{"compound": "La2SbTe3", "space_group": "P4/nmm, No. 129", "method": "MACE-MPA-0 (machine-learned potential)", "lowest Γ-point phonon frequency excluding acoustic modes (imaginary reported as negative) [1/cm]": -71.45}
{"compound": "pyrochlore-type In2Si2O7", "system": "substitutional germanium on the oxygen site (4-fold site), 1/28 substitution", "method": "DFT-HSE06", "calculated max. energy gap near EF [eV]": 2.075, "calculated gap between the highest occupied and lowest unoccupied levels [eV]": 2.075}